PrOs2Si2 (I4/mmm); DFT-r2SCAN; ω_p (E ∥ a): 4.0 eV; Drude plasma energy ħω_p in the c direction: 5.9 eV
Au1 La4 Li1 O8 (Cmmm), negative charge carriers (e⁻); r2SCAN with spin–orbit coupling; S at carrier concentration 1e+18 cm⁻³ and T = 900 K: -696 uV/K; S at carrier concentration 1e+19 cm⁻³ and T = 900 K: -497 uV/K; S at carrier concentration 1e+20 cm⁻³ and T = 900 K: -299 uV/K; S at carrier concentration 1e+21 cm⁻³ and T = 900 K: -106 uV/K
Au2 Ba1 F12 (P-4m2); DFT-r2SCAN; powder d_eff: 0.56 pm/V; largest second-harmonic generation d coefficient for all-parallel polarisations: 0.77 pm/V; Miller's delta: 0.176 pm/V
ordered AuSe0.5S0.5 (Cm); r2SCAN+rVV10 and r2SCAN; elastic stiffness C11: 36.3 GPa; elastic stiffness C12: 17.5 GPa; elastic stiffness C13: 27.8 GPa; elastic stiffness C22: 115 GPa; elastic stiffness C23: 29.5 GPa; elastic stiffness C33: 48.9 GPa
In2Mo3O12 (Pbcn); DFT-r2SCAN (remark: has imaginary modes; without LO-TO splitting); highest-frequency Γ mode without LO–TO splitting: 1008 cm⁻¹
MgCdTe2 (Pmn21); r2SCAN+rVV10 and r2SCAN; elastic stiffness C44: 10.6 GPa; elastic stiffness C55: 11.1 GPa; elastic stiffness C66: 12.3 GPa
MgHgO2 (R-3m); DFT-r2SCAN; dν/dP of the highest-wavenumber mode: 5.8 cm-1/GPa; γ_i of the highest-frequency mode: 0.82; minimum of −∂ln ω_i/∂ln V over modes with ω_i ≥ 50 cm-1: -0.1; bulk modulus: 97 GPa
Al1 Ba1 Ga1 S4 (P4/nbm), negative charge carriers (e⁻); r2SCAN with spin–orbit coupling; S at carrier concentration 1e+18 cm⁻³ and T = 600 K: -472 uV/K; S at carrier concentration 1e+19 cm⁻³ and T = 600 K: -277 uV/K; S at carrier concentration 1e+20 cm⁻³ and T = 600 K: -112 uV/K
La2ScRhO6 (P21/c); DFT-r2SCAN; highest LO frequency of the IR-active modes: 667 cm⁻¹
ordered Sn0.25Ge0.75O2 (Immm); DFT-r2SCAN; orientationally averaged static dielectric constant ε(0): 14.0; average polar phonon energy: 78 meV; mean energy of the phonon modes ⟨E_ph⟩: 54 meV
ordered Mg0.25Cd0.75Te (P-43m), Cd 3d core level, reference: cadmium, in space group 194; DFT-r2SCAN; VBM-referenced binding energy (BE): 404.51 eV; chemical shift of the core level: -0.69 eV; initial-state BE shift: -1.55 eV; final-state contribution to the core-level shift: 0.86 eV
ordered GaSb0.125As0.875 (F-43m), As 3d core level, reference: arsenic, in space group 166; DFT-r2SCAN; VBM-referenced binding energy (BE): 40.62 eV; chemical shift of the core level: -1.08 eV; initial-state BE shift: -1.33 eV; final-state contribution to the core-level shift: 0.25 eV
Cu2ZnSiS4 (Pc), holes; HSE06 with spin–orbit coupling; peak thermoelectric power factor per relaxation time at 300 K: 11 ×10¹⁰ W/(m K² s); peak thermoelectric power factor per relaxation time at 600 K: 28 ×10¹⁰ W/(m K² s); peak thermoelectric power factor per relaxation time at 900 K: 41 ×10¹⁰ W/(m K² s)
Ruddlesden–Popper Sr3Ru2O7 (Ccce); DFT-r2SCAN; percent a-axis strain at 1% volumetric strain: 0.36; relative change in lattice constant b (%) for a volume expansion of 1%: 0.28; percent c-axis strain at 1% volumetric strain: 0.36
type-II clathrate Ge (Fd-3m), holes; r2SCAN with spin–orbit coupling (remark: The undoped crystal's own electrons and holes change the coefficient by 10 μV/K or more up to 10¹⁸ per cm³ at 900 K, and the second set's often at heavier doping and lower temperature too. Those values hang on the gap, and on giving electrons and holes the same relaxation time. r2SCAN usually makes a gap too narrow. In the DFT code and without spin-orbit coupling, HSE06 gives these bands a gap of 1.43 eV); S at carrier concentration 1e+18 cm⁻³ and T = 900 K: 424 uV/K; S at carrier concentration 1e+19 cm⁻³ and T = 900 K: 540 uV/K; S at carrier concentration 1e+20 cm⁻³ and T = 900 K: 348 uV/K; S at carrier concentration 1e+21 cm⁻³ and T = 900 K: 167 uV/K
B1 O4 Sb1 (I41/amd), at 600 K; DFT-r2SCAN; cubic anharmonic force as a percentage of the harmonic force at classical thermal displacements: 15; percentage share of four-phonon interactions in the scattering of heat-conducting phonons: 6; percent of lattice heat conduction due to interband phonon tunneling: 7